DFT results

Co at the [001] Σ13 (510) symmetric tilt grain boundary in fcc Cu, substitutional at a Cu site 1.8 Å from the GB plane, one solute per 0.98 nm² / r2SCAN (remark: this method missed its lab check) / E_seg vs. substitutional solute in bulk Cu (E_seg < 0: segregation favored) 0.02 eV